Computed values

Crystal & Symmetry & System & Functional & Remark & Result \\
\hline
SiHI$_2$/RhSi(011) (MnP-type, b < a < c setting, Si-terminated) with 10.1 F/nm² preadsorbed & - & A = 1.58 nm² & rev-vdW-DF2 & the surface itself rearranges; the layer rearranges into a lower form than its reference; the layer has a lower arrangement that the search missed; may include a further rebuilding of the surface & total net Bader charge summed over the adsorbate atoms 0.71 e; adsorbate-induced work function change -0.71 eV; harmonic ν$_{max}$ of the adsorbate 1733 cm^-1 \\
TaAs & #109 & freestanding 0.59-nm-thick (001)-oriented thin film, 4-atomic-layer slab, asymmetric termination, ordered H adsorption on the Ta-terminated top side at a coverage of 8.4 × 10¹⁴ atoms/cm² & PBEsol on rescaled r2SCAN geometries & functionals differ widely on its moments & highest atom-resolved magnetic moment 0.06 μ_B; lowest signed atom-resolved magnetic moment (positive along the largest moment) 0.00 μ_B; signed sum of atomic magnetic moments in the 5-atom cell 0.08 μ_B \\
cleavage of the Si–Ge bond by aqueous F⁻ in the Si(SiH$_3$)$_2$(OH)-GeH$_3$ cluster model of SiGe & - & explicit solvation by 3 further H2O, 1 mol dm⁻³ etchant, by an associative mechanism & r2SCAN-D4/SMD//B3LYP-D4 & this method missed its lab check; no saddle was found, so a constrained structure stands in for it & ΔG$_{TS2}$ relative to the free reactants (Si-Ge breaking, T = 25 °C) 25.5 kJ mol⁻¹ \\
reaction Rh(Me-amd)(CO)$_2$* → Rh(CH$_3$NC(CH$_3$)NCH$_2$)(CO)$_2$* + H* on Rh(111) precovered with 10.2 Si per nm² & - & 1.57 nm² cell, Me-amd: N,N'-dimethylacetamidinate & RPBE//rev-vdW-DF2 & it binds differently on the clean surface & E$_{TS}$(covered) − E$_{TS}$(clean), both relative to the gas phase 0.34 eV \\